* BaSr₃Mg₂P₄ (Cm, monoclinic): hybrid DFT (HSE06) (remark: doubtful: it includes the strain energy of another functional's geometry) energy of mixing from Ba2MgP2 and Sr2MgP2 in the Cmc21 structure 16.83 meV/atom
* Ba₃SrMg₂P₄ (Cm, monoclinic): DFT (LDA) (remark: doubtful: it includes the strain energy of another functional's geometry) energy of mixing from Ba2MgP2 and Sr2MgP2 in the Cmc21 structure -6.434 meV/atom